| crystal | case | method | remark | initial-state O 1s core-level shift (CLS) from the mean O binding energy in the defect-free film [eV] | O 1s binding energy shift in the initial-state approximation, relative to the same atom without the defect [eV] |
|---|---|---|---|---|---|
| low-density amorphous InGaZnO$_{4}$ (4.75 g/cm³) | O atom (bonded to 1 In, 1 Ga and 1 Zn; 2.49 Å from the defect) at an O vacancy holding one H (charge +1; as H on metal; the missing O was bonded to 2 In, 1 Ga and 1 Zn; nearest metals Zn at 2.1 Å, Ga at 2.2 Å, In at 2.6 Å, In at 2.7 Å and Ga at 3.3 Å) | DFT (r2SCAN) | not checked against measurements; a learned potential made the glass; without the cell's charged background, about 0.2 eV higher per unit of positive charge; with the core hole its sign may differ | -0.25 | 0.33 |